Calculated properties

Formula	System	Theory	Remark	Energy of the conduction valley at 0.33 along Γ→Z above the CBM, undoped host [eV]	Δ(E_valley − E_CBM) on doping for the conduction valley at fraction 0.33 from Γ toward Z [eV]
crystalline Si3Ge (P-4m2) with 7.5×10²⁰ cm⁻³ of O impurities at 6.25% Ge-site occupancy	ordered alloy, periodic array of neutral dopants, at the undoped r2SCAN lattice, site symmetry mm2, no spin-orbit coupling	HSE06 on r²SCAN geometries	not checked against measurements	0.179	-0.232